Calculated properties

Within r2SCAN+rVV10//rev-vdW-DF2, bond scission in adsorbed CH2NH2 yielding CHNH2* + H* on the Ni/Si termination of NiSi(010) (Miller indices for b < a < c) (remark: not checked against measurements) is found to have a reaction energy (each species adsorbed separately) of 0.24 eV.

The solute element Zn at the (111)-oriented free surface of Cu (#225) ((557) vicinal, no reconstruction, ⟨110⟩/{100} steps, terrace width 12.4 Å, Zn–Zn separation 7.6 Å parallel to the step, energy zero: Zn_Cu in the surface layer at mid-terrace) was studied in r2SCAN+rVV10 on rescaled PBEsol geometries (remark: not checked against measurements), where its site energy (in place of a step-edge Cu atom) equals -0.06 eV, its site energy (in place of a top-layer Cu atom at the step's foot) equals 0.10 eV, its site energy (attached to the step as an adatom, with the extra Cu atom at the bulk's energy) equals 0.13 eV and its site energy (as an adatom on the terrace, with the extra Cu atom at the bulk's energy) equals 0.72 eV.

the Σ19 (331) twin boundary in B20 CoSi was studied in LDA + Landauer transport (remark: the same calculation in r2SCAN missed its lab check on pure metals' clean boundaries; sensitive to the cell, as the crystal has few channels; its magnetic state is unsure), where its specific resistance equals 23.4 fΩ m², its mean electron reflection probability equals 64.9 % and its Landauer conductance per area equals 0.02771 ×10¹⁵ S/m².

Within binary-encounter-Bethe (BEB) theory on G0W0 levels//ωB97X-D3(BJ), gaseous TaHF (name: fluorohydridotantalum) (remark: not checked against measurements; a ground state's spin is unsure) is found to have a peak total electron-impact ionization cross section of 7.63 Å² and an electron energy at the peak of the ionization cross section of 68 eV.